| crystal | space group | theory | shear modulus G [GPa] | elastic modulus [GPa] | Poisson's ratio (μ) | density [g/cc] | B [GPa] | universal anisotropy factor AU |
|---|---|---|---|---|---|---|---|---|
| tetragonal Al4Rh2Co | P4/mmm, No. 123 | r²SCAN | 73.9 | 192 | 0.30 | 6.23 | 159 | 0.28 |